DFT results

PBEsol on HSE06 geometries run on SiO₂/Si(001) (model 3), Si dangling bond (backed by three Si, a centre of the Pb family) with P in place of the Si (charge 0; 0.8 Å into the Si from the interface; nearest its centre are P at 0.0 Å, Si at 2.2 Å and Si at 2.3 Å) in a stack (remark: atoms' shifts narrowly missed their lab check; one small model of the interface) finished: initial-state shift in the 2p binding energy of one silicon atom caused by the defect centered 3.7 Å away = 0.01 eV, initial-state shift in the 2p binding energy of one silicon atom caused by the defect centered 3.8 Å away = 0.05 eV, defect-induced initial-state Si 2p binding-energy shift for one atom 3.9 Å from the defect center (lower-valued of 2 site types at that distance) = -0.05 eV, defect-induced Si 2p core-level binding energy shift (initial-state approximation, single atom at 3.9 Å from the defect centre, higher-valued of 2 groups there) = 0.05 eV, defect-induced initial-state Si 2p binding-energy shift for one atom 4.0 Å from the defect center (lower-valued of 2 site types at that distance) = -0.03 eV, defect-induced Si 2p core-level binding energy shift (initial-state approximation, single atom at 4.0 Å from the defect centre, higher-valued of 2 groups there) = 0.07 eV